Compound	Theory	Remark	log₁₀(k_−1/s⁻¹), reverse step, per site with θ = 1 for each reacting adsorbate, T = 300 °C
reaction Ru(CH3CH)Cp(CO)2* → RuCp(CO)2* + CH3CH* on Ru(10-11)	harmonic transition-state theory on r²SCAN+rVV10//rev-vdW-DF2	the same calculation in rev-vdW-DF2 missed its lab check on barriers; a lower path, on which other bonds change too, may exist	5.3